Computed values

anatase polymorph of TiO$_2$, (001) film at -0.5% biaxial strain, space group I41/amd, the ideal anatase cell's axes a ≤ b by PBEsol on r2SCAN+rVV10 geometries (remark: this method missed its lab check) → electronic contribution to the permittivity along a 6.86, optical dielectric constant along the b axis 6.86, optical-frequency dielectric constant for E ∥ c 6.25